First-principles data

hybrid DFT (HSE06) gives H$_4$FeO$_2$Br$_2$ in C2/m, #12 (spins up-down-up-down) a total magnetic moment per atom of 0.0 μB/atom.
hybrid DFT (HSE06) predicts that HgCoC4N4Se4 in I-4 (-1.6% biaxial strain in the (001) plane) has a total magnetic moment per atom of 0.2 μB/atom.
DFT-PBEsol gives Co3Al2 in R-3m (+1.6% uniaxial strain along [0001]) a total magnetic moment per atom of 0.5 μB/atom.
DFT-PBEsol gives Ca$_4$Co$_3$Ir$_3$Pb$_2$ in R$\bar{3}$m, #166 (+3% biaxial strain in the (0001) plane, other dimensions held) a total magnetic moment per atom of 0.3 μB/atom.